First-principles data

DFT-r2SCAN gives Pt2CuAl5 in Pm (-1.5% biaxial strain in the (010) plane) a lattice parameter a of 4.424 Å, a cell parameter along the b axis of 3.109 Å, a c lattice constant of 8.693 Å, a theoretical density of 8.381 g/cm3, an average distance from each atom to its closest neighbor of 2.534 Å and a distance from copper to the closest atom in its first coordination shell of 2.558 Å.
SevenNet-l3i5 (machine-learned potential) gives ZrWN2 in P-3m1 a volume of 11.4 Å^3/atom.
PET-MAD-S 1.6 (machine-learned potential) predicts that Ba2O8Si2Ti in P4bm (-0.75% biaxial strain in the (100) plane) has an E_strained − E_unstrained of 0.705 meV atom⁻¹ and an average of the two in-plane principal stresses (tension taken as positive) of -1.046 GPa.
r2SCAN+D3(BJ) gives Br3P in P63 a volume of 33.4 Å^3/atom.